{"compound": "bare α-Al2O3(0001)", "system": "F atom (bonded to Mo; F-Mo 1.83 Å; one of 3 alike) of intact adsorbed MoF6, coverage 0.73 per nm²", "method": "r2SCAN ΔSCF on r2SCAN+rVV10 geometries", "remark": "not checked against measurements; partly dissociated, with a bond stretched by over 18%; at best metastable, as a reacted form is lower; a bond of the surface opens", "initial-state F 1s chemical shift referenced to Mo-bonded F in the free MoF6 molecule [eV]": -1.15}
{"compound": "amorphous HfO2 with 6.7 OH per nm²", "system": "F atom (bonded to Xe, and to Hf of the surface) of intact adsorbed XeF2, coverage 0.84 per nm²", "method": "r2SCAN ΔSCF on r2SCAN+rVV10 geometries", "remark": "not checked against measurements; one small patch, and a learned potential made the glass; at best metastable, as a reacted form is lower", "initial-state F 1s chemical shift referenced to Xe-bonded F in the free XeF2 molecule [eV]": 0.74}